Relaxed structures from a DFT study of the aqueous equilibrium [Pt(C2H7NO)(H2O)2]²⁺ + C2H7NO ⇌ [Pt(C2H7NO)2]²⁺ + 2 H2O; ligand, in any protonation state: ethanolamine

They can include metastable forms and fragments. Learned potentials proposed many of the starting structures.

A dissolved species (4 C, 18 H, 2 N, 4 O and 1 Pt atoms, charge +2, singlet), relaxed in B3LYP-D4 in a continuum of water:
29
pbc="F F F"
Pt 0.212 -0.678 0.704
N 1.911 0.453 0.562
C 2.238 1.07 -0.757
C 2.125 0.097 -1.914
O 2.879 -1.091 -1.617
H 1.904 1.199 1.267
H 2.69 -0.154 0.843
H 3.26 1.475 -0.688
H 1.543 1.903 -0.929
H 2.522 0.582 -2.819
H 1.07 -0.172 -2.092
N -0.812 0.997 1.29
C -2.297 1.037 1.442
C -3.063 0.947 0.136
O -3.211 -0.42 -0.278
H -0.542 1.758 0.654
H -0.409 1.256 2.199
H -2.601 0.239 2.133
H -2.541 2.001 1.913
H -4.062 1.383 0.294
H -2.553 1.527 -0.65
O -1.455 -1.91 0.865
O 1.289 -2.352 0.076
H 1.985 -2.052 -0.584
H -1.287 -2.778 0.458
H 3.024 -1.59 -2.436
H -3.374 -0.464 -1.232
H 1.764 -2.781 0.809
H -2.207 -1.48 0.349

A dissolved species (4 C, 16 H, 2 N, 3 O and 1 Pt atoms, charge +2, singlet), relaxed in B3LYP-D4 in a continuum of water:
26
pbc="F F F"
Pt -0.425 -0.152 -0.493
N -0.116 1.84 -0.772
C -0.088 2.14 -2.237
C 0.68 1.039 -2.933
O 0.135 -0.251 -2.51
H 0.781 2.1 -0.342
H -0.83 2.415 -0.312
H 0.385 3.117 -2.412
H -1.127 2.173 -2.591
H 1.736 1.024 -2.63
H 0.606 1.109 -4.025
N -0.956 0.028 1.466
C 0.109 -0.098 2.505
C 0.993 -1.313 2.308
O 0.172 -2.483 2.157
H -1.431 0.927 1.606
H -1.68 -0.679 1.647
H 0.733 0.804 2.467
H -0.394 -0.138 3.484
H 1.646 -1.417 3.188
H 1.627 -1.19 1.413
O -0.66 -2.218 -0.33
H -0.623 -0.498 -3.071
H 0.716 -3.276 2.286
H -1.584 -2.492 -0.466
H -0.406 -2.508 0.599

A dissolved species (4 C, 14 H, 2 N, 2 O and 1 Pt atoms, charge +2, singlet), relaxed in B3LYP-D4 in a continuum of water:
23
pbc="F F F"
Pt -0.095 0.081 0.044
N 1.372 -0.922 1.029
C 1.557 -0.329 2.388
C 0.197 -0.052 2.98
O -0.518 0.742 1.982
H 1.104 -1.911 1.108
H 2.261 -0.904 0.516
H 2.123 -1.022 3.027
H 2.128 0.602 2.271
H -0.366 -0.979 3.161
H 0.269 0.536 3.905
N 0.366 -0.527 -1.839
C -0.807 -0.302 -2.736
C -1.399 1.051 -2.422
O -1.632 1.06 -0.979
H 0.644 -1.514 -1.867
H 1.176 0.011 -2.174
H -0.492 -0.351 -3.788
H -1.534 -1.101 -2.54
H -0.705 1.867 -2.671
H -2.36 1.2 -2.931
H -1.466 0.799 2.2
H -1.822 1.964 -0.667

A dissolved species (4 C, 18 H, 2 N, 4 O and 1 Pt atoms, charge +2, singlet), relaxed in B3LYP-D4 in a continuum of water:
29
pbc="F F F"
Pt 0.29 0.12 -0.928
N 1.809 0.105 0.431
C 2.321 1.413 0.93
C 1.219 2.301 1.486
O 0.382 1.626 2.426
H 2.592 -0.4 0
H 1.536 -0.47 1.236
H 3.073 1.198 1.706
H 2.819 1.931 0.099
H 1.681 3.194 1.937
H 0.553 2.634 0.676
N -1.098 -0.035 0.557
C -1.551 -1.395 0.961
C -1.942 -2.271 -0.214
O -2.858 -1.555 -1.06
H -0.73 0.453 1.392
H -1.915 0.514 0.267
H -0.733 -1.883 1.508
H -2.403 -1.266 1.648
H -1.05 -2.555 -0.798
H -2.416 -3.186 0.17
O -1.273 0.132 -2.315
O 1.733 0.319 -2.439
H 0.895 1.381 3.212
H -3.309 -2.181 -1.648
H -0.989 -0.171 -3.195
H -1.983 -0.509 -2.003
H 1.528 1.041 -3.06
H 1.818 -0.485 -2.983

A dissolved species with 12 outer waters (4 C, 38 H, 2 N, 14 O and 1 Pt atoms, charge +2, singlet), relaxed in B3LYP-D4 in a continuum of water:
59
pbc="F F F"
Pt -0.666 -0.597 -0.488
N 0.644 -1.788 0.519
C 0.741 -1.39 1.953
C -0.602 -0.873 2.417
O -1 0.12 1.438
H 0.325 -2.77 0.448
H 1.579 -1.717 0.09
H 1.06 -2.248 2.56
H 1.496 -0.597 2.033
H -1.36 -1.671 2.447
H -0.53 -0.391 3.402
N -0.263 -1.277 -2.355
C -1.436 -1.016 -3.229
C -1.913 0.395 -2.973
O -2.06 0.554 -1.536
H -0.022 -2.287 -2.368
H 0.561 -0.751 -2.69
H -1.16 -1.144 -4.287
H -2.218 -1.745 -2.976
H -1.176 1.13 -3.332
H -2.883 0.586 -3.452
H -1.909 0.548 1.644
H -1.985 1.557 -1.319
O -1.722 3.053 -1.177
H -0.748 3.067 -1.338
H -1.821 3.339 -0.237
O -0.257 -4.551 0.361
H 0.321 -5.198 0.836
H -1.168 -4.789 0.589
O 0.253 -4.123 -2.31
H 0.093 -4.346 -1.362
H 1.175 -4.37 -2.473
O -2.157 6.152 2.567
H -1.905 6.235 3.501
H -1.663 6.857 2.119
O -1.742 3.654 1.504
H -1.84 4.554 1.899
H -0.803 3.388 1.608
O 0.777 2.364 1.295
H 0.858 2.54 0.327
H 0.223 1.559 1.35
O 1.009 2.825 -1.434
H 1.569 3.574 -1.685
H 1.391 2.033 -1.894
O -3.162 1.397 1.867
H -3.514 1.303 2.765
H -2.751 2.301 1.83
O 3.322 1.269 1.41
H 2.419 1.67 1.455
H 3.493 0.934 2.304
O 3.18 -0.695 -0.479
H 3.28 -0.008 0.231
H 4.064 -1.071 -0.606
O 2.03 0.573 -2.593
H 2.674 0.725 -3.3
H 2.53 0.111 -1.87
O 1.394 -6.314 1.657
H 1.981 -5.873 2.292
H 1.996 -6.767 1.045

A dissolved species with 12 outer waters (4 C, 40 H, 2 N, 15 O and 1 Pt atoms, charge +2, singlet), relaxed in B3LYP-D4 in a continuum of water:
62
pbc="F F F"
Pt 0.892 1.203 0.107
N 1.369 3.167 -0.136
C 0.945 3.58 -1.506
C 1.356 2.493 -2.479
O 0.923 1.208 -1.965
H 2.381 3.295 -0.026
H 0.913 3.756 0.58
H 1.407 4.543 -1.772
H -0.147 3.698 -1.493
H 2.45 2.443 -2.577
H 0.909 2.648 -3.47
N 0.793 1.293 2.149
C 1.932 0.805 2.975
C 2.422 -0.574 2.579
O 1.322 -1.494 2.532
H 0.588 2.268 2.413
H -0.053 0.777 2.413
H 2.762 1.516 2.87
H 1.602 0.808 4.025
H 3.165 -0.908 3.319
H 2.909 -0.539 1.589
O 0.384 -0.808 0.175
H 0.002 0.933 -2.331
H 1.666 -2.423 2.448
H -0.605 -0.934 -0.014
H 0.601 -1.205 1.068
O 1.464 -2.407 -1.798
H 2.417 -2.307 -1.94
H 1.218 -1.75 -1.107
O -1.334 0.366 -2.783
H -1.826 0.92 -3.438
H -1.133 -0.509 -3.212
O 2.281 -3.986 2.243
H 2.379 -4.229 1.308
H 1.72 -4.681 2.621
O -2.219 2.648 0.886
H -2.376 1.788 1.354
H -1.633 2.403 0.15
O -2.674 1.944 -4.571
H -3.501 2.301 -4.208
H -2.157 2.728 -4.813
O -1.068 -1.035 3.87
H -1.448 -1.861 4.206
H -0.204 -1.29 3.474
O -2.117 -0.998 -0.497
H -2.034 -0.419 -1.289
H -2.248 -1.912 -0.853
O -0.679 -2.132 -3.592
H 0.164 -2.216 -3.094
H -1.308 -2.657 -3.052
O -2.717 0.179 1.963
H -2.568 -0.316 1.129
H -2.132 -0.252 2.628
O -0.242 4.062 2.139
H -1.067 3.651 1.778
H -0.525 4.797 2.701
O -2.159 -3.494 -1.599
H -1.391 -3.973 -1.193
H -2.898 -4.121 -1.616
O 0.159 -4.54 -0.608
H 0.739 -3.852 -1.011
H 0.231 -4.397 0.348

A dissolved species with 12 outer waters (4 C, 42 H, 2 N, 16 O and 1 Pt atoms, charge +2, singlet), relaxed in B3LYP-D4 in a continuum of water:
65
pbc="F F F"
Pt -0.517 0.017 0.245
N 1.062 1.23 -0.238
C 1.261 1.664 -1.649
C 1.263 0.522 -2.646
O 2.19 -0.491 -2.233
H 1.062 2.087 0.339
H 1.9 0.725 0.068
H 2.217 2.21 -1.692
H 0.454 2.359 -1.913
H 1.55 0.92 -3.632
H 0.255 0.082 -2.73
N -1.52 1.641 0.978
C -2.967 1.594 1.315
C -3.897 1.403 0.126
O -3.94 0.053 -0.347
H -1.378 2.435 0.331
H -1.015 1.907 1.84
H -3.132 0.811 2.067
H -3.218 2.559 1.785
H -4.911 1.686 0.45
H -3.606 2.077 -0.697
O -2.051 -1.259 0.842
O 0.509 -1.62 -0.552
H 1.316 -1.354 -1.074
H -1.962 -2.208 0.518
H 2.311 -1.147 -2.97
H -3.553 -0.009 -1.26
H 0.734 -2.323 0.125
H -2.894 -0.889 0.437
O 4.244 -0.088 -0.438
H 4.468 0.855 -0.419
H 3.594 -0.183 -1.172
O 0.7 -3.444 1.315
H 0.321 -2.999 2.122
H 1.432 -4.005 1.611
O -1.289 -2.543 -2.451
H -0.863 -2.91 -3.24
H -0.557 -2.206 -1.887
O 1.144 3.764 1.266
H 0.851 3.358 2.119
H 1.956 4.255 1.456
O 3.062 -1.124 1.825
H 2.544 -1.872 1.491
H 3.473 -0.714 1.024
O -0.535 -2.028 3.263
H 0.097 -1.291 3.441
H -1.203 -1.647 2.665
O -1.818 -3.777 0.045
H -1.686 -3.616 -0.912
H -0.919 -3.928 0.404
O -1.019 4.261 -0.369
H -0.189 4.217 0.159
H -0.727 4.261 -1.292
O -2.803 -0.243 -2.761
H -3.448 -0.384 -3.471
H -2.278 -1.079 -2.717
O 1.38 -0.047 3.64
H 1.837 -0.135 4.49
H 2.035 -0.344 2.954
O 2.392 -2.282 -4.224
H 3.099 -2.1 -4.864
H 2.582 -3.176 -3.897
O 0.122 2.339 3.318
H -0.134 2.678 4.188
H 0.612 1.493 3.482
